Computed values

With DFT (r2SCAN), we obtain for an O atom (bonded to 1 In, 1 Ga and 2 Zn; 2.89 Å from the defect) at interstitial H (charge +1; as a hydroxyl; nearest metals Zn at 2.2 Å, In at 2.6 Å, Ga at 2.7 Å, In at 2.8 Å and Ga at 2.9 Å) in amorphous form of InGaZnO4 (remark: not checked against measurements; a learned potential made the glass; without the cell's charged background, about 0.2 eV higher per unit of positive charge; with the core hole its sign may differ) an initial-state contribution to the O 1s binding energy shift from the average over O atoms in the defect-free film of -0.21 eV and a defect-induced initial-state shift in the O 1s binding energy of the same atom of -0.38 eV.